Simulation summary

DFT (r2SCAN) predicts that tetragonal ordered HfIn0.5Al0.5 in I-4m2, tetragonal has an E_form of -0.30 eV per atom. DFT (r2SCAN) predicts that orthorhombic Hf2V2CN3 in Cmmm, orthorhombic has an E_form of -1.34 eV per atom. SCAN gives hexagonal SrAgSb in P-6m2, hexagonal an E_form of -0.81 eV per atom. DFT (LDA) predicts that orthorhombic Ni2AuZn in Cmmm, orthorhombic has an E_form of -0.11 eV per atom. r2SCAN+SOC predicts that SrPd2Zn in R-3m has an E_form of -0.61 eV per atom. LAK predicts that TiCu2Si in F-43m has an E_form of -0.12 eV per atom. DFT (LDA) gives tetragonal LiRbNa2Se2 in P4mm, tetragonal (remark: doubtful: it includes the strain energy of another functional's geometry) an E_form of -0.99 eV per atom. PET-OMAD-S (machine-learned potential) gives cubic Mg6ZnGa in Pm-3, cubic an E_form of -0.02 eV per atom.